{"compound": "VSn3S8", "system": "sheet", "method": "PBEsol", "remark": "doubtful", "average DOS within approximately ±0.2 eV of the Fermi level [states/eV per atom]": 0.507}
{"compound": "ordered Ta0.5Nb0.5Co3", "space_group": "P-6m2, no. 187", "system": "-2.4% (0001) biaxial strain", "method": "PBEsol", "average DOS within approximately ±0.2 eV of the Fermi level [states/eV per atom]": 0.913, "E(ε) − E(0) [meV per atom]": 25.19, "direction-averaged in-plane stress σip (positive for tension) [GPa]": -15.07}
{"compound": "CdInLi2", "space_group": "Fm-3m, no. 225", "system": "at a pressure of 2 GPa", "method": "r2SCAN", "mean atomic volume [A^3/atom]": 17.4}
{"compound": "BaSr3Pb4", "space_group": "Cm", "system": "+0.5% biaxial strain in the (001) plane", "method": "PBE", "average DOS within approximately ±0.2 eV of the Fermi level [states/eV per atom]": 0.459, "E(ε) − E(0) [meV per atom]": 0.313, "direction-averaged in-plane stress σip (positive for tension) [GPa]": 0.301}
{"compound": "MoN2Ta", "space_group": "Pnnm, no. 58", "method": "PET-MAD-S 1.6 (machine-learned potential)", "bulk modulus [GPa]": 278}
{"compound": "Ge3S2Te", "space_group": "I4/mmm, no. 139", "method": "MACE-MPA-0 (machine-learned potential)", "E_f [eV atom⁻¹]": -0.12}
{"compound": "HO2Ta", "space_group": "P4/mmm, no. 123", "system": "in the TaO2F lattice", "method": "PW91", "calculated minimum direct energy gap [eV]": 1.673}
{"compound": "BiGe2SbTe5", "space_group": "Cm, no. 8", "system": "-2.25% (001) biaxial strain", "method": "HSE06", "calculated energy band gap [eV]": 0.36}
{"compound": "B1 silicon carbide", "method": "PET-MAD-S 1.6 (machine-learned potential)", "relative energy vs. the P3m1 polymorph [meV per atom]": 794.4}
{"compound": "zincite (zinc oxide)", "system": "-2% uniaxial deformation along [1-100]", "method": "r²SCAN+D3(BJ)-ATM", "harmonic mean of the directional hole effective masses [m_e]": 0.581, "E(ε) − E(0) [meV per atom]": 1.738, "longitudinal stress in uniaxial tension (+) or compression (−) [GPa]": -2.290, "experimental value": "unstrained ZnO (wurtzite, P63mc): hole mass 0.59 m_e"}
{"compound": "ZrS2 (zirconium disulfide)", "system": "2D form", "method": "r2SCAN", "E_vac − E_VBM [eV]": 6.81}
{"compound": "CrHfN3Nb", "space_group": "I4mm, no. 107", "system": "in the HfTiNbN3 lattice", "method": "LAK", "calculated energy band gap [eV]": 0.00}